Computed values

| Formula | System | Theory | Remark | Arrhenius activation energy of the reaction from the adsorbed state (250 °C) [eV] | Log10 of the rate constant of the reaction from the adsorbed state in s⁻¹ (250 °C) | Log10 of the reverse rate constant in s⁻¹ (250 °C) | Arrhenius activation energy of desorption of the gaseous product (250 °C) [eV] | Log10 of the rate constant of desorption of the gaseous product in s⁻¹ (250 °C) | Log10 of the reaction probability per collision (250 °C) |
|---|---|---|---|---|---|---|---|---|---|
| amorphous SiO2 with 4.1 OH per nm², carrying the product of O-H* + RuCpEt(CO)2 → O-Ru(C5H5)(CO)2* + C2H6 | reaction Ru(C5H5)(CO)2* + H2 → RuH(C5H5)(CO)2* + H* (with that H on an atom that held the fragment, and then RuC7H6O2 leaves to the gas), 1.45 nm² cell, gas at 10 Pa | transition-state theory on HSE06-D3(BJ)//r2SCAN+rVV10 | not checked against measurements; one patch of a glass that a learned potential made; the precursor's own reaction is doubtful; the slab has a lower form | 1.19 | 0.5 | -3.0 | 0.92 | 9.7 | -12.5 |